Computed values

crystal	space group	method	remark	enthalpy of mixing ΔH_mix from the Fm-3m end members Mg2Ge and Cd2Ge [meV per atom]
Mg3CdGe2	Pn-3m	SCAN	doubtful: it includes the strain energy of another functional's geometry	-7.754